Calculated properties

Crystal & Symmetry & Method & DD-r²SCANH Eg(min. direct) − Eg(fundamental) [eV] \\
\hline
Zr(HPO₃)₂ & P-3, no. 147 & DD-r2SCANH with spin-orbit coupling & 0.00 \\
ReO3-type ScF₃ & - & DD-r2SCANH & 0.50 \\
PoOBr₂ & P2₁/m, no. 11 & DD-r2SCANH with spin-orbit coupling & 0.00 \\
tetragonal LaOF & - & DD-r2SCANH with spin-orbit coupling & 0.12 \\
Na₂PdF₄ & P2₁/c, no. 14 & DD-r2SCANH with spin-orbit coupling & 0.15 \\
Li₃AlP₂ & Cmce, no. 64 & DD-r2SCANH & 0.00 \\
Sc₂O₂S & P6₃/mmc, no. 194 & DD-r2SCANH & 0.64 \\
BiSbBr₄Cl₂ & C2, no. 5 & DD-r2SCANH with spin-orbit coupling & 0.03 \\
Ag₃Mg₂TaO₆ & P6₃22, no. 182 & DD-r2SCANH with spin-orbit coupling & 0.07 \\
SrCu₂O₂ & I4₁/amd, no. 141 & DD-r2SCANH with spin-orbit coupling & 0.00 \\
LiAuO₂ & C2/m, no. 12 & DD-r2SCANH with spin-orbit coupling & 0.47 \\
Li₃OCl & Pm-3m, no. 221 & DD-r2SCANH & 0.00 \\
PbMg(BO₃)₂ & R-3, no. 148 & DD-r2SCANH with spin-orbit coupling & 0.27 \\
TaS2Cl2 & P-1 & DD-r2SCANH with spin-orbit coupling & 0.09 \\
LiAl₃O(BO₄)(BO₃) & P2₁/m, no. 11 & DD-r2SCANH & 0.00 \\
ZnPtF6 & R-3 & DD-r2SCANH with spin-orbit coupling & 0.00 \\
PdSnF₈ & C2/m, no. 12 & DD-r2SCANH with spin-orbit coupling & 0.14 \\
InTiSBr₅ & P2/m, no. 10 & DD-r2SCANH with spin-orbit coupling & 0.00 \\
alpha-CdSO₄ & - & DD-r2SCANH with spin-orbit coupling & 0.37 \\
rhombohedral YOF & - & DD-r2SCANH with spin-orbit coupling & 0.00 \\
Cs₂CdBr₆ & P2/m, no. 10 & DD-r2SCANH with spin-orbit coupling & 0.32 \\
Li₂CaO₂ & P-3m1, no. 164 & DD-r2SCANH & 0.44 \\
C11H9O10 & R3 & DD-r2SCANH & 0.00 \\
BiSbBr₆ & R3, no. 146 & DD-r2SCANH with spin-orbit coupling & 0.05 \\
geikielite (MgTiO3) & R-3 & DD-r2SCANH & 0.02 \\
normal spinel MgAl₂O₄ & - & DD-r2SCANH & 0.01 \\
Cs₂WO₄ & Pnma, no. 62 & DD-r2SCANH with spin-orbit coupling & 0.00 \\
Tl₂ZnSe₄ & P1, no. 1 & DD-r2SCANH with spin-orbit coupling & 0.34 \\
CsCuO & Cmcm, no. 63 & DD-r2SCANH with spin-orbit coupling & 0.02 \\
Mg₂RhTaO₆ & R3, no. 146 & DD-r2SCANH with spin-orbit coupling & 0.05 \\
hibonite (CaAl₁₂O₁₉) & - & DD-r2SCANH & 0.00 \\
CuHgIO₆ & C2/m, no. 12 & DD-r2SCANH with spin-orbit coupling & 0.21 \\